Crystal	Space group	System	Method	Calculated lowest direct bandgap [eV]	experiment
wurtzite SiGe	P63mc	-	PBEsol	0.389	-
(010) CsNC surface	Amm2, No. 38	thickness t = 8.6 Å	HSE06	6.413	-
(001) theta-Al2O3 surface	-	thickness t = 21.9 Å	PBEsol	2.880	bulk Al2O3 (α (sapphire), R-3c): band gap = 8.8 eV
BiSb3Se2Te4	Cm	sheet, 3 layers	HSE06	0.500	-
(11-20) Al2CS surface	R3m, No. 160	thickness t = 13.8 Å	LDA	0.787	-
(11-20) ordered ZnSe0.5Te0.5 surface	P3m1, No. 156	thickness t = 8.4 Å	LDA	1.853	bulk ZnSe0.5Te0.5 (alloy, F-43m): band gap = 2.12 eV
(11-20) AuLaO2 surface	R-3m, No. 166	thickness t = 7.8 Å	PBE	2.500	-
InP	-	film with its surfaces parallel to the (110) planes, approximately 10 Å thick, with As on the outermost P sites	HSE06@PBE	1.638	-